1. amorphous InGaZnO4 of low density (4.75 g/cm³), nearest metal to an H on metal at an O vacancy holding one H (charge -1; with two electrons trapped on metals): r2SCAN ΔSCF (remark: not checked against measurements; a learned potential made the glass; some sites may ionize in a larger cell; some sites aren't minima in HSE06; most sites are probably less stable than at charge +1) In 3d ΔBE spread (1σ over the 4 selected sites that are In) 0.34 eV